Calculated properties

When polar orthorhombic ZrO2 (space group 29) with cation-site Zn at 3.12% and compensating O vacancies on 1.56% of the O sublattice ((001) film, 0% biaxial strain, one Zr31ZnO63 SQS, lowest-barrier unconstrained switching path found, 32 f.u.) is calculated with LDA (remark: not checked against measurements), the polarization switching barrier is 22.0 meV per formula unit.
When polar orthorhombic ZrO2 (space group 29) with cation-site Y at 12.5% and compensating O vacancies on 3.12% of the O sublattice (biaxially strained (+2%) (001) film, single Zr28Y4O62 SQS, coherent polarization reversal by exchange of the polar and nonpolar spacer layers) is calculated with HSE06 on r²SCAN+rVV10 geometries (remark: not checked against measurements; a more distorted form of the stress-free polar phase is lower), the polarization switching barrier is 16.8 meV per formula unit.
We ran r²SCAN+rVV10 on wurtzite ZnO with substitutional Na on 8.33% of cations, charge-compensated by O vacancies on 4.17% of the O sublattice (stress-free, one Zn44Na4O46 SQS, homogeneous ferroelectric reversal along the path through the layered-hexagonal nonpolar reference) (remark: not checked against measurements) and found that its polarization switching barrier is 78.1 meV per formula unit, its reaction energy of polarization switching, E_final − E_initial, without dopant rearrangement is -4.3 meV per formula unit and its ferroelectric polarization Ps along c, half of the total reversal 2P_s is 79.2 μC/cm².
We ran HSE06 on r²SCAN+rVV10 geometries on polar orthorhombic (Pca21) Hf0.5Zr0.5O2 with N on 1.56% of the anion sites and F on 1.56% of the anion sites (stress-free, one quasi-random Hf16Zr16O62NF cell, uniform polarization reversal with oxygen crossing the cation planes, through Pbcm) (remark: not checked against measurements) and found that its polarization switching barrier is 176.7 meV per formula unit.